| compound | symmetry | case | method | Wulff area fraction of the main facet family [%] | equilibrium crystal shape (ECS) flatness | crystal elongation from the Wulff construction | area fraction of {001} facets in the Wulff shape [%] |
|---|---|---|---|---|---|---|---|
| HfGeTe | P4/nmm, tetragonal | face: (0 0 1) | r²SCAN | 84 | 11.83 | 1 | 84 |